Simulation summary

| Compound | Symmetry | Theory | Result |
|---|---|---|---|
| BaFe4P12 | Im-3 | HSE06 | maximum absolute local magnetic moment on Fe (atomic-sphere integration) 1.16 μB |
| cubic Mn1 Ni5 Se8 | F4̄3m | r2SCAN | site-projected magnetic moment of Mn 3.75 μB |